DFT results

Formula; Symmetry; System; Method; Remark; Result
(010)-oriented CuYBaSe3 surface; P2_1/m, No. 11; 8.2 Å thin film; PBEsol; -; CBM depth below vacuum 3.1 eV
Zn6Ag5Au; P-1, No. 2; V_Zn (q = 0) center (12-fold site), supercell of 24 atoms; PBEsol; doubtful: the k-mesh, or the interpolation on it, may be too coarse; DOS near E_F (about ±0.4 eV) 0.271 states/eV per atom
(10-10)-oriented AlHf2C MAX phase surface; P6_3/mmc, No. 194; 11.2 Å thin film; HSEsol; -; DOS near E_F (about ±0.2 eV) 0.372 states/eV per atom
(110)-oriented CoRuSc2 surface; Fm-3m, No. 225; 4.4 Å thin film; PBEsol; -; net magnetic moment μ 0.2 Bohr magnetons per atom